First-principles data

formula, system, theory, remark, surface energy [J/m²]
(110) surface of non-polar orthorhombic (Pbcn) HfO2, "with water at a chemical potential of -1.0 eV from a free molecule's energy at 0 K, lowest termination found", r2SCAN+rVV10, this method missed its lab check, 0.89